Task: estimate the ωB97X-D3(BJ) result for the transition state of the gas-phase reaction Hf(CH3O)3Cp + SiH(NH2)3 → HfH(CH3O)3 + Si(NH2)3(cyclo[CHCHCHCHCH]) (singlet path; second reactant: a molecular model of a hydride on nitride; surface modeled: silicon nitride) (remark: another of the model's groups binds in the highest saddle, which may lie too low).
Answer: Si-C distance (forming bond) 2.10 Å and Si-C Mayer bond order (forming bond) 0.70

Task: estimate the r2SCAN+rVV10 result for the band of the wag of SH2 bonded to Zn (the lower in wavenumber of 2 such; 3 modes per cell) on zincblende ZnS(110) surface with one H2S adsorbed per surface Zn atom and 1/3 of the molecules dissociated to SH + H (A_cell = 1.2 nm²).
Answer: share of the named motion in the band 77 %

Q: What does r2SCAN+rVV10 give for wurtzite-structure AlN containing 16.7 at.% zinc and 16.7 at.% silicon relative to total cations ((0001) film, equibiaxial strain -2%, one SQS realization, cell contents Al32Zn8Si8N48) (remark: this method missed its lab check)?
A: The optical permittivity perpendicular to c is 4.42 and the optical permittivity along c is 4.68.

Q: What does DD-RSH-CAM give for an interstitial aluminum atom (Al_i) in ZnInGaO4 (space group R3m, rhombohedral) (remark: this charge state isn't settled)?
A: The distance from the Al atom to its nearest neighbour, O (charge +1) is 1.78 Å.

Task: estimate the DFT-r2SCAN result for interstitial Hf in monoclinic HfO2 (space group P21/c) (charge 0).
Answer: Bader charge of Hf (one atom 0.0 Å from the defect's centre) 1.39 e, Bader charge of O (mean over 3 atoms 2.1 Å from the defect's centre) -1.34 e, Bader charge of O (one atom 2.2 Å from the defect's centre) -1.34 e, Bader charge of O (one atom 2.3 Å from the defect's centre) -1.39 e, Bader charge of Hf (mean over 2 atoms 2.6 Å from the defect's centre) 2.35 e and Bader charge of O (one atom 2.7 Å from the defect's centre) -1.38 e

Task: estimate the DD-PBE0 on HSE06 geometries result for the aluminum–iron complex (Al_Si–Fe_i) in c-Si (charge 0, spin 3/2, about Cs symmetry, nucleus: Si with 4 Si at 2.36 to 2.42 Å and 1 Fe at 2.72 Å, 2.72 Å from the atom with the most spin, mean of 2 alike).
Answer: net spin on the atom (in its Voronoi cell) 0.018 electrons

Q: What does rev-vdW-DF2 give for Zr(N(CH3)2)4 adsorbed on Si-terminated ZrSi2(021) (axes c < a < b) (remark: this method missed its lab check on binding energies)?
A: The harmonic free energy of adsorption at 10 Pa (200 °C) is -0.30 eV, the harmonic free energy of adsorption at 10 Pa (300 °C) is 0.09 eV and the harmonic free energy of adsorption at 10 Pa (400 °C) is 0.48 eV.

Task: estimate the DFT (LDA) result for wurtzite-structure AlN containing 16.7 at.% calcium and 8.33 at.% tantalum relative to total cations (no applied stress, one SQS realization with cell contents Al36Ca8Ta4N48).
Answer: static permittivity perpendicular to c (at fixed strain) 9.85 and static permittivity along c (at fixed strain) 11.71